[HSE06] CrO [P42/mmc]: largest atomic magnetic moment = 2.89 μB, μ_0M_s = 0.00 T